Relaxed structures from a DFT study of interstitial C near the interface of nitrided SiO2 on the polar faces of 4H-SiC

They can include metastable forms and reference structures, such as a clean host or a free molecule. Learned potentials proposed many of the starting structures, and made any amorphous part.

A periodic cell (C83H3N13O62Si122), relaxed in r2SCAN:
283
Lattice="11.0972 0 0 -0.4268 11.089 0 -0.4669 -0.38 26.8402" pbc="T T T"
C 8.02 0.698 0.596
C 2.053 2.095 0.739
C 6.284 6.568 0.733
C 10.169 2.949 0.845
C 0.492 8.129 0.757
C 1.304 5.111 0.874
N 8.455 8.804 0.909
N 5.425 9.571 0.904
N 10.592 11.002 0.943
N 5.07 1.394 0.961
N 7.16 3.634 0.99
N 4.276 4.204 0.988
N 9.307 5.869 0.994
N 2.511 10.411 0.987
Si 7.11 9.992 1.286
Si 1.614 0.389 1.427
Si 9.756 1.146 1.362
Si 6.728 1.929 1.386
Si 3.81 2.576 1.397
Si 0.822 3.382 1.449
Si 5.879 4.794 1.431
Si 3.145 5.552 1.441
Si 8.044 7.109 1.391
Si 4.715 7.814 1.363
Si 10.115 9.335 1.36
Si 4.222 10.79 1.403
Si 8.822 4.166 1.452
Si -0.088 6.259 1.465
Si 2.325 8.716 1.453
C 10.162 9.267 3.246
C 7.158 10.037 3.214
C 1.607 0.409 3.302
C 9.711 1.152 3.253
C 6.749 1.884 3.273
C 3.74 2.601 3.294
C 0.776 3.359 3.313
C 8.871 4.123 3.316
C 5.886 4.855 3.311
C 2.911 5.556 3.343
C -0.072 6.34 3.308
C 7.998 7.075 3.276
C 4.989 7.787 3.274
C 2.058 8.549 3.317
C 4.185 10.759 3.301
Si 6.313 0.162 3.91
Si 3.326 0.888 3.934
Si 0.327 1.632 3.919
Si 8.44 2.383 3.915
Si 5.455 3.115 3.917
Si 2.483 3.847 3.943
Si 10.585 4.595 3.93
Si 7.579 5.353 3.933
Si 4.601 6.077 3.942
Si 1.651 6.814 3.924
Si 9.709 7.564 3.912
Si 6.705 8.306 3.869
Si 3.759 9.039 3.948
Si 0.76 9.763 3.917
Si 8.859 10.504 3.877
C 6.306 0.16 5.813
C 3.316 0.89 5.826
C 0.322 1.631 5.807
C 8.439 2.377 5.807
C 5.456 3.113 5.811
C 2.469 3.844 5.83
C 10.578 4.599 5.812
C 7.581 5.345 5.818
C 4.606 6.075 5.832
C 1.616 6.813 5.82
C 9.711 7.556 5.802
C 6.718 8.298 5.789
C 3.743 9.032 5.839
C 0.749 9.76 5.81
C 8.859 10.499 5.781
Si 1.604 0.393 6.426
Si 9.711 1.131 6.415
Si 6.732 1.882 6.437
Si 3.751 2.618 6.437
Si 0.759 3.357 6.429
Si 8.859 4.11 6.42
Si 5.876 4.842 6.443
Si 2.899 5.578 6.436
Si -0.101 6.33 6.424
Si 8 7.069 6.431
Si 5.021 7.798 6.447
Si 10.139 9.277 6.431
Si 7.151 10.014 6.426
Si 2.033 8.535 6.45
Si 4.17 10.753 6.451
C 1.601 0.386 8.306
C 9.706 1.123 8.296
C 6.726 1.882 8.329
C 3.752 2.621 8.316
C 0.75 3.356 8.311
C 8.847 4.109 8.296
C 5.869 4.837 8.333
C 2.894 5.58 8.317
C -0.116 6.33 8.303
C 7.999 7.062 8.328
C 5.013 7.794 8.339
C 2.022 8.531 8.348
C 10.135 9.278 8.326
C 7.144 10.011 8.323
C 4.161 10.75 8.345
Si 2.05 2.1 8.908
Si 10.108 2.856 8.887
Si 1.178 5.114 8.906
Si 9.284 5.823 8.947
Si -0.102 -0.087 8.953
Si 8.003 0.646 8.954
Si 5.016 1.387 8.965
Si 7.15 3.611 8.955
Si 4.161 4.345 8.965
Si 6.289 6.563 8.963
Si 3.305 7.298 8.975
Si 0.308 8.041 8.969
Si 8.428 8.789 8.957
Si 5.438 9.512 8.97
Si 2.447 10.256 8.976
C 10.094 2.852 10.739
C 2.053 2.087 10.77
C 1.171 5.122 10.767
C -0.1 -0.079 10.861
C 7.999 0.648 10.854
C 5.005 1.384 10.86
C 7.15 3.613 10.852
C 4.156 4.344 10.873
C 9.28 5.816 10.851
C 6.284 6.56 10.859
C 3.289 7.289 10.882
C 0.289 8.035 10.879
C 8.425 8.795 10.852
C 5.426 9.5 10.871
C 2.434 10.249 10.887
Si 0.739 3.351 11.172
Si 1.598 0.412 11.521
Si 9.717 1.161 11.462
Si 6.713 1.888 11.463
Si 3.712 2.617 11.479
Si 8.874 4.079 11.461
Si 5.872 4.836 11.493
Si 2.85 5.557 11.496
Si -0.114 6.292 11.5
Si 7.998 7.063 11.451
Si 4.995 7.767 11.512
Si 1.994 8.515 11.504
Si 10.128 9.299 11.492
Si 7.131 10.013 11.475
Si 4.15 10.742 11.483
C 0.734 3.343 12.898
C 6.692 1.895 13.334
C 8 7.071 13.314
C 9.73 1.186 13.367
C 3.689 2.623 13.389
C 8.903 4.064 13.389
C 5.9 4.841 13.408
C 2.819 5.519 13.424
C 4.97 7.734 13.438
C 1.971 8.506 13.39
C 10.117 9.33 13.402
C 7.119 10.019 13.364
C 4.142 10.725 13.374
C 1.594 0.432 13.516
C -0.126 6.269 13.452
Si 0.363 1.856 13.925
Si 2.216 3.754 13.905
Si -0.371 4.401 13.923
Si 7.653 5.345 13.933
Si 6.262 0.168 13.961
Si 3.335 0.899 14.023
Si 8.409 2.37 13.964
Si 5.423 3.133 13.999
Si 9.68 7.599 13.958
Si 6.702 8.274 13.99
Si 3.687 8.997 13.954
Si 8.81 10.566 13.971
Si 4.537 5.97 14.055
Si 1.569 6.753 14.075
Si 0.719 9.761 14.091
C 0.745 3.324 15.219
H 6.717 8.265 15.472
O 8.384 2.19 15.609
O 7.909 5.481 15.551
O 3.483 8.954 15.581
O 8.561 10.744 15.613
N 6.304 0.402 15.707
O 3.633 0.965 15.652
O 4.466 5.652 15.687
N 9.498 7.802 15.667
N 5.365 3.093 15.759
N 0.728 9.447 15.848
N 1.622 6.816 15.852
Si 7.918 0.747 16.228
Si 5.059 1.453 16.299
H 0.735 3.299 16.309
Si 2.125 8.451 16.313
Si 8.951 6.358 16.418
Si 4.96 4.479 16.713
O 10.311 5.459 16.665
Si -0.636 8.784 16.711
Si 0.578 6.256 17.119
O 6.073 5.21 17.628
O 8.184 6.847 17.727
O 0.015 7.672 17.725
O 7.879 0.827 17.815
O 2.578 8.428 17.847
O 4.923 1.487 17.918
O 3.912 3.901 17.853
O 9.714 9.656 17.856
O 1.126 5.597 18.514
Si 6.865 6.309 18.478
O 0.3 0.594 18.788
Si 4.008 2.55 18.757
O 5.976 7.615 18.828
O 2.529 1.941 18.968
Si 9.999 10.451 19.225
Si 7.612 0.363 19.331
Si 2.456 8.804 19.398
O 6.045 10.289 19.439
O 2.069 10.376 19.471
Si 1.716 0.708 19.57
O 7.484 5.511 19.723
O 9.018 -0.218 19.836
Si 0.679 6.279 19.94
Si 5.532 8.787 19.852
O 3.932 8.717 20.047
O 1.419 7.74 20.089
O 7.407 1.72 20.195
O 4.656 2.737 20.219
O 10.14 6.144 20.16
O -0.389 9.792 20.57
Si 8.758 5.451 20.703
O 8.938 3.861 21.041
O 1.339 0.903 21.151
O 1.28 5.406 21.184
O 6.176 8.393 21.282
Si 7.896 2.67 21.426
Si 5.112 2.545 21.75
Si 0.177 10.693 21.818
O 6.512 3.348 21.973
O 8.195 6.263 21.976
O 5.457 1.014 22.198
O 7.611 10.345 22.221
O 8.601 1.776 22.579
Si 6.613 9.157 22.625
O 3.893 3.023 22.686
O 10.512 0.019 22.807
Si 1.189 5.633 22.765
O 1.277 9.966 22.757
Si 8.957 0.274 23.067
O 1.848 7.062 23.183
O -0.359 5.658 23.273
Si 7.382 6.509 23.329
O 5.319 9.765 23.375
O 5.876 5.944 23.526
Si 5.291 0.208 23.598
O 1.979 4.522 23.597
O 7.343 8.1 23.594
O 3.726 0.233 23.911
Si 3.189 3.546 24.03
Si 2.021 10.389 24.133
O 8.286 5.79 24.446
O 8.601 -0.057 24.626
Si 9.846 5.618 24.609
Si 2.424 7.475 24.62
O 6.135 0.843 24.836
O 2.521 9.034 24.827
O 4.33 4.303 24.878
Si 5.024 5.754 24.896
O 2.502 2.454 24.974
O 3.813 6.824 24.988
O 1.495 0.049 25.176
O -0.127 1.948 25.245
O 8.25 2.307 25.391
O 10.085 4.283 25.42
O 10.221 6.98 25.537
Si 7.59 0.808 25.581
Si 1.379 1.569 25.727
O 1.327 6.958 25.782
Si 9.726 2.767 25.873
O 6.001 6.035 26.137
C 0.155 7.285 26.261
H 0.851 4.694 26.624

A periodic cell (C167H6N26O124Si244, charge +2), relaxed in HSE06:
567
Lattice="10.6704 11.089 0 -11.524 11.089 0 -0.4669 -0.38 26.8402" pbc="T T T"
Si 1.931 8.615 0.265
C 0.115 7.962 0.532
C -3.54 11.787 0.556
C 7.562 11.782 0.556
C -4.756 6.507 0.732
C -9.495 13.147 0.728
C 1.606 13.139 0.708
C 2.854 18.369 0.704
C -0.23 19.024 0.687
C -0.964 2.935 0.823
N 2.428 10.225 0.801
C -1.398 14.026 0.813
C -5.228 17.62 0.805
C 1.229 5.064 0.877
N -2.73 8.784 0.91
N 8.375 8.777 0.924
N 5.408 9.544 0.92
N -5.692 9.561 0.891
N -0.56 10.968 0.901
N 4.581 12.442 0.947
C 0.785 16.14 0.875
N -0.977 22.05 0.925
N -1.839 5.817 1.032
N -8.645 10.241 0.969
N -6.519 12.463 0.951
N -4.437 14.701 1.002
N 6.674 14.685 0.993
N -7.339 15.384 1.027
N 3.769 15.357 0.995
N -2.292 16.909 1.038
C 3.213 7.411 1.281
Si -6.071 7.843 1.285
Si -1.073 9.295 1.296
Si -4.002 10.005 1.272
Si 7.131 10.009 1.286
Si 1.133 11.408 1.329
Si -1.807 12.229 1.316
Si 9.309 12.213 1.328
Si 1.564 19.628 1.349
Si -1.467 20.367 1.322
Si 0.766 3.316 1.445
Si -0.154 6.261 1.438
Si -3.056 7.068 1.408
Si -6.958 10.745 1.385
Si 4.142 10.746 1.352
Si -9.943 11.401 1.381
Si -4.843 12.985 1.371
Si 6.264 12.982 1.368
Si -7.768 13.652 1.393
Si 3.333 13.669 1.376
Si 0.338 14.415 1.43
Si 5.418 15.86 1.44
Si 2.519 16.596 1.439
Si -3.472 18.165 1.448
Si -2.318 4.127 1.452
Si 2.923 5.423 1.533
Si 5.106 7.895 1.464
Si -2.748 15.22 1.456
Si -5.677 15.861 1.482
Si -0.588 17.331 1.48
C 2.577 7.983 2.284
C -6.097 7.761 3.202
C -0.951 9.22 3.206
C -3.959 10.019 3.197
C 7.143 10.022 3.214
C 1.183 11.434 3.226
C -1.83 12.209 3.219
C 9.264 12.215 3.229
C 1.569 19.575 3.243
C -1.389 20.317 3.231
C 0.757 3.325 3.311
C -2.261 4.081 3.314
C -0.099 6.29 3.309
C -3.111 7.048 3.283
C 5.075 7.771 3.332
C -6.946 10.719 3.267
C 4.136 10.715 3.252
C -9.938 11.459 3.268
C -4.804 12.934 3.258
C 6.29 12.939 3.254
C -7.798 13.657 3.283
C 3.294 13.664 3.268
C 0.332 14.404 3.296
C -2.684 15.164 3.318
C -5.655 15.908 3.339
C 5.436 15.911 3.306
C 2.463 16.64 3.304
C -0.535 17.361 3.33
C -3.52 18.133 3.316
C 2.899 5.503 3.378
C 2.043 8.459 3.368
Si 0.306 1.59 3.903
Si -0.551 4.541 3.932
Si -3.539 5.322 3.933
Si -1.408 7.526 3.916
Si -4.397 8.288 3.869
Si 6.777 8.294 3.943
Si -7.381 8.991 3.874
Si 0.683 9.774 3.904
Si -2.259 10.481 3.857
Si 8.857 10.483 3.87
Si -5.241 11.218 3.896
Si 5.873 11.233 3.895
Si -8.227 11.934 3.914
Si 2.871 11.956 3.91
Si -0.12 12.683 3.884
Si -3.108 13.43 3.906
Si 7.989 13.433 3.906
Si -6.084 14.158 3.927
Si 5.007 14.176 3.908
Si 2.035 14.909 3.922
Si -0.965 15.636 3.935
Si 4.162 17.144 3.913
Si 1.174 17.864 3.92
Si -1.808 18.614 3.93
Si 0.305 20.817 3.892
Si 2.465 3.765 3.97
Si 4.618 6.034 3.986
Si 1.569 6.615 4.03
Si 3.894 9.044 4.011
Si -3.946 16.404 3.956
C 0.307 1.599 5.789
C 2.457 3.812 5.835
C -0.539 4.563 5.807
C -3.533 5.317 5.807
C 4.594 6.05 5.846
C -1.4 7.526 5.796
C -4.396 8.273 5.772
C 6.725 8.277 5.825
C -7.379 8.993 5.777
C 3.736 8.998 5.844
C 0.743 9.72 5.773
C -2.25 10.467 5.755
C 8.847 10.473 5.769
C -5.24 11.217 5.79
C 5.856 11.217 5.791
C -8.225 11.95 5.801
C 2.873 11.95 5.794
C -0.113 12.678 5.771
C -3.102 13.428 5.793
C 7.993 13.431 5.792
C -6.082 14.171 5.808
C 5.013 14.174 5.791
C 2.029 14.913 5.8
C -0.965 15.645 5.809
C -3.955 16.404 5.827
C 4.161 17.143 5.795
C 1.17 17.87 5.804
C -1.821 18.616 5.81
C 0.308 20.817 5.783
C 1.6 6.769 5.857
Si 0.739 3.32 6.431
Si -2.261 4.076 6.414
Si -0.142 6.288 6.443
Si -3.118 7.041 6.425
Si -6.097 7.775 6.422
Si -0.978 9.246 6.423
Si -3.963 9.987 6.412
Si 7.147 9.998 6.438
Si -6.948 10.715 6.423
Si -9.935 11.448 6.412
Si 1.166 11.455 6.411
Si -1.824 12.187 6.399
Si 9.272 12.191 6.408
Si -4.805 12.934 6.432
Si 6.288 12.946 6.427
Si -7.782 13.666 6.439
Si 3.31 13.687 6.419
Si 0.32 14.413 6.412
Si -2.677 15.16 6.421
Si 5.43 15.907 6.427
Si 2.458 16.644 6.42
Si -0.541 17.381 6.422
Si 1.589 19.592 6.43
Si -1.394 20.338 6.428
Si 2.899 5.53 6.468
Si 5.031 7.764 6.475
Si 2.016 8.506 6.46
Si 4.158 10.745 6.455
Si -5.651 15.892 6.457
Si -3.519 18.125 6.454
C -1.401 1.098 8.28
C 0.741 3.33 8.301
C -2.263 4.083 8.28
C -5.243 4.815 8.308
C 2.888 5.551 8.323
C -0.128 6.302 8.301
C -3.109 7.039 8.309
C -6.099 7.771 8.307
C 5.005 7.77 8.342
C -9.085 8.505 8.322
C 2.014 8.504 8.335
C -0.969 9.253 8.305
C -3.963 9.987 8.299
C 7.135 9.993 8.319
C -6.951 10.719 8.313
C 4.149 10.724 8.33
C -9.933 11.447 8.285
C 1.166 11.444 8.28
C -1.825 12.184 8.271
C -4.809 12.943 8.313
C 6.286 12.945 8.309
C -7.781 13.683 8.306
C 3.314 13.685 8.29
C 0.317 14.415 8.287
C -2.687 15.169 8.287
C -5.665 15.9 8.332
C 2.458 16.644 8.292
C -0.552 17.389 8.291
C -3.531 18.124 8.333
C -1.398 20.343 8.313
Si -1 2.831 8.875
Si -3.96 3.589 8.938
Si 1.168 5.085 8.908
Si -1.829 5.797 8.942
Si -4.821 6.541 8.943
Si -2.681 8.766 8.941
Si -5.671 9.488 8.948
Si -11.633 10.978 8.945
Si -0.537 10.978 8.94
Si -3.529 11.71 8.938
Si 7.568 11.716 8.947
Si -9.482 13.158 8.899
Si 1.616 13.162 8.89
Si -1.423 13.918 8.869
Si 3.723 15.412 8.949
Si 0.745 16.178 8.89
Si -2.243 16.884 8.947
Si -7.803 7.273 8.957
Si 3.298 7.27 8.983
Si 0.295 8.016 8.966
Si 5.432 9.493 8.97
Si -8.661 10.227 8.961
Si 2.437 10.233 8.971
Si -6.517 12.444 8.951
Si 4.579 12.457 8.952
Si -4.381 14.67 8.951
Si -7.367 15.402 8.974
Si -5.237 17.624 8.971
Si -0.127 19.103 8.959
Si -3.101 19.856 8.956
C -1.008 2.832 10.716
C 1.624 13.151 10.744
C -1.434 13.919 10.712
C 0.742 16.192 10.745
C -3.954 3.595 10.825
C 1.169 5.104 10.758
C -1.822 5.797 10.833
C -4.819 6.542 10.83
C -2.679 8.777 10.826
C -5.679 9.48 10.841
C -11.628 10.989 10.842
C -0.53 10.989 10.836
C -3.53 11.718 10.829
C 7.567 11.721 10.835
C -6.526 12.45 10.838
C 4.571 12.453 10.836
C -9.473 13.152 10.753
C -4.379 14.682 10.837
C 3.724 15.414 10.85
C -2.246 16.885 10.84
C -3.104 19.866 10.84
C -7.814 7.266 10.857
C 3.283 7.267 10.876
C 0.282 8.015 10.862
C 5.419 9.482 10.858
C -8.67 10.225 10.866
C 2.428 10.227 10.869
C -7.371 15.413 10.87
C -5.244 17.629 10.855
C -0.144 19.102 10.86
Si 0.309 14.42 11.142
Si 0.736 3.329 11.15
Si -1.383 1.141 11.442
Si -2.228 4.061 11.44
Si -3.106 7.045 11.43
Si -1.811 12.23 11.438
Si -4.819 12.957 11.445
Si 6.278 12.962 11.442
Si -2.651 15.149 11.444
Si -3.526 18.134 11.446
Si -5.229 4.82 11.471
Si 2.847 5.536 11.504
Si -0.118 6.272 11.495
Si -6.109 7.749 11.487
Si 4.99 7.749 11.51
Si -9.109 8.49 11.487
Si 1.986 8.495 11.495
Si -0.979 9.281 11.475
Si -3.976 9.997 11.453
Si 7.125 9.999 11.464
Si -6.954 10.721 11.464
Si 4.144 10.726 11.471
Si -9.93 11.479 11.51
Si 1.166 11.484 11.508
Si -7.815 13.684 11.472
Si 3.28 13.688 11.462
Si -5.652 15.905 11.493
Si 2.419 16.626 11.485
Si -0.542 17.361 11.494
Si -1.4 20.367 11.482
C 0.736 3.328 12.871
C 0.307 14.417 12.863
C -1.367 1.171 13.334
C -3.099 7.058 13.286
C -3.99 10.009 13.334
C 7.111 10.011 13.343
C -6.961 10.71 13.349
C -1.795 12.261 13.331
C -4.839 12.973 13.308
C 6.259 12.976 13.304
C -3.523 18.149 13.304
C -2.192 4.05 13.35
C -5.192 4.833 13.376
C 2.823 5.503 13.433
C -0.127 6.252 13.438
C -6.128 7.722 13.4
C 4.967 7.724 13.425
C -9.129 8.481 13.367
C 1.964 8.49 13.372
C -0.99 9.317 13.374
C 4.137 10.714 13.354
C -7.835 13.701 13.374
C 3.261 13.702 13.362
C -2.618 15.139 13.356
C -5.616 15.92 13.399
C 2.394 16.59 13.413
C -0.554 17.339 13.44
C -1.409 20.402 13.384
C -9.931 11.505 13.491
C 1.165 11.509 13.487
Si 0.359 1.84 13.894
Si -2.689 2.359 13.921
Si 2.211 3.736 13.889
Si -0.373 4.383 13.897
Si -3.435 5.332 13.909
Si -1.422 7.584 13.94
Si -7.413 8.979 13.924
Si 3.679 8.987 13.936
Si -2.3 10.558 13.941
Si 8.805 10.555 13.945
Si -5.272 11.25 13.943
Si 5.829 11.255 13.944
Si -0.068 12.931 13.889
Si -3.116 13.448 13.921
Si 1.785 14.826 13.877
Si -0.798 15.471 13.896
Si -3.856 16.421 13.926
Si -6.549 5.965 14.03
Si -4.399 8.262 13.959
Si 6.702 8.266 13.975
Si -8.189 11.976 14.006
Si 2.908 11.982 14.005
Si -6.101 14.216 13.995
Si 4.995 14.221 13.977
Si -1.843 18.673 13.958
Si 4.551 5.961 14.06
Si 1.566 6.741 14.083
Si -10.375 9.741 14.067
Si 0.709 9.75 14.062
Si 1.139 17.818 14.081
C 0.733 3.301 15.183
C 0.311 14.389 15.176
H -4.388 8.255 15.438
O -3.15 5.457 15.519
H 6.718 8.264 15.454
O -7.609 8.93 15.544
O -3.564 16.549 15.535
O -2.705 2.196 15.556
N -1.603 7.784 15.643
O 3.465 8.958 15.554
O 8.55 10.744 15.574
O -2.56 10.751 15.572
O -7.887 12.06 15.626
O 3.216 12.072 15.625
O -3.137 13.288 15.556
O 4.54 5.675 15.694
N -5.232 11.507 15.68
N 5.873 11.514 15.681
N 4.946 14.208 15.731
O 4.104 16.776 15.663
N -2.016 18.874 15.667
N 0.708 9.447 15.804
N -6.152 14.197 15.754
N 0.317 20.513 15.807
N 1.624 6.822 15.857
N 1.201 17.879 15.858
Si -3.614 11.857 16.183
Si 7.495 11.851 16.181
H 0.716 3.273 16.271
Si -8.963 8.429 16.282
Si 2.104 8.47 16.292
Si -6.474 12.559 16.291
Si 4.634 12.575 16.283
H 0.298 14.361 16.264
Si -2.126 6.336 16.408
Si -2.533 17.418 16.429
O -0.755 5.464 16.678
Si -0.65 8.786 16.677
Si -6.513 15.59 16.735
Si 4.569 15.602 16.7
O -1.166 16.538 16.688
Si -1.04 19.873 16.692
Si 0.591 6.278 17.152
Si 0.177 17.35 17.177
O -4.997 5.208 17.663
O -2.907 6.817 17.706
O 0.013 7.703 17.702
O -5.407 16.289 17.701
O -3.297 17.867 17.749
O -0.401 18.778 17.716
O -8.507 8.411 17.808
O 2.537 8.522 17.823
O -1.404 9.674 17.8
O -3.648 11.995 17.759
O 7.485 11.959 17.757
O -7.599 15.028 17.839
O 3.475 15.047 17.797
O -1.724 20.804 17.819
O -6.631 12.609 17.906
O 4.492 12.647 17.898
Si -4.246 6.372 18.478
Si -4.652 17.459 18.513
O 1.149 5.67 18.567
O 0.692 16.755 18.618
O -5.156 7.693 18.699
O 5.973 7.707 18.686
O -0.096 11.692 18.664
Si -7.544 13.678 18.745
Si 3.569 13.716 18.726
O 0.234 0.701 18.852
O -9.032 13.087 18.926
O 2.097 13.094 18.913
Si -1.098 10.504 19.143
Si 9.997 10.49 19.217
Si -8.649 8.873 19.332
O -5.036 10.35 19.339
O -9.078 10.43 19.313
O 5.992 10.371 19.32
Si -3.91 11.519 19.268
Si 7.182 11.479 19.255
Si 2.453 8.883 19.378
O 2.094 10.457 19.49
Si -9.825 11.848 19.544
Si 1.28 11.861 19.504
Si -5.576 8.86 19.74
Si 5.528 8.859 19.733
O -3.667 5.769 19.847
O 8.539 10.801 19.76
O -2.488 10.97 19.755
O -4.109 16.914 19.924
Si 0.66 6.384 19.974
O -7.169 8.837 19.969
O 3.941 8.756 19.981
Si 0.223 17.496 20.024
O -0.977 6.254 20.054
O 1.419 7.834 20.081
O 7.019 12.842 20.102
O -4.152 12.859 20.137
O 0.986 18.949 20.076
O -6.945 13.87 20.225
O 4.177 13.965 20.195
O -1.415 17.337 20.162
O -0.405 9.863 20.5
O -0.821 20.941 20.571
Si -2.298 5.517 20.661
O -2.11 3.898 20.795
Si -2.762 16.645 20.774
O -2.64 15.019 20.911
O 6.22 8.496 21.143
O 0.828 12.1 21.056
O -4.925 8.455 21.158
O -10.074 11.97 21.154
Si -3.151 2.748 21.281
O 1.121 5.6 21.328
Si -3.654 13.827 21.346
O 0.742 16.785 21.389
Si 0.14 10.787 21.733
Si -6.442 13.714 21.745
Si 4.753 13.838 21.692
Si -10.887 10.72 21.82
O 6.175 14.61 21.784
O -5.03 14.493 21.908
O -2.601 6.138 22.11
O -3.501 10.413 22.129
O 5.177 12.325 22.114
O 7.655 10.433 22.157
O -6.128 12.185 22.198
O -3.063 17.274 22.23
O -2.473 1.883 22.483
Si -4.495 9.206 22.502
Si 6.601 9.271 22.488
O -2.94 12.936 22.502
O 1.284 10.103 22.652
O -1.035 11.169 22.749
O -7.588 14.248 22.743
O 3.641 14.324 22.748
O -0.555 0.14 22.765
O -9.857 9.94 22.802
Si 1.254 5.855 22.907
Si -2.592 11.43 22.977
Si 8.554 11.472 22.983
Si 0.839 16.872 22.988
O 2.237 7.128 23.145
O 5.31 9.952 23.179
O -5.758 9.83 23.285
Si -3.468 6.565 23.372
O -3.744 8.146 23.426
O 7.242 8.214 23.495
Si 4.898 11.482 23.455
O 1.396 15.452 23.487
Si -3.879 17.751 23.515
O 1.89 17.997 23.476
O 1.915 4.57 23.603
O -4.859 5.761 23.569
Si -6.255 11.332 23.563
O 3.311 11.661 23.626
O -0.127 6.136 23.701
O -5.242 16.892 23.729
O -0.552 17.195 23.743
Si 2.133 10.621 23.92
O -7.809 11.289 23.919
Si 3.172 3.684 24.046
Si 2.764 14.801 24.01
Si -9.088 10.355 24.167
Si 2.839 7.787 24.469
O 2.954 9.367 24.475
O -2.935 11.102 24.547
O 8.188 11.152 24.551
O -2.601 6.263 24.67
Si -5.85 5.91 24.823
O 4.267 7.176 24.839
O -6.554 7.37 24.76
Si -8.156 7.526 24.817
O -5.405 11.97 24.811
O 5.698 12 24.79
O 3.709 15.835 24.813
O -2.931 17.631 24.803
O 4.232 4.564 24.898
Si 5.189 5.854 24.9
Si -1.081 5.981 24.997
O -8.605 9.047 24.951
O 1.183 11.287 25.045
O -8.964 13.646 25.027
O 2.223 13.699 25.073
Si -1.44 17.144 25.092
O -0.092 2.108 25.235
O -10.031 11.211 25.154
O -0.475 13.262 25.23
O -2.847 2.391 25.39
O -3.253 13.447 25.37
O -1.05 4.436 25.485
Si -3.934 11.952 25.51
Si 7.164 11.973 25.506
O -1.578 15.567 25.49
Si 1.398 1.639 25.683
O 1.791 7.564 25.694
Si 1.022 12.784 25.66
Si -1.37 2.894 25.842
Si -1.794 14.004 25.831
O -0.733 7.167 26.062
O -0.762 18.227 26.136
O -4.989 5.873 26.19
O 2.061 17.799 26.154
O -5.479 17.081 26.262
H 0.831 4.67 26.628
H 0.357 15.775 26.626
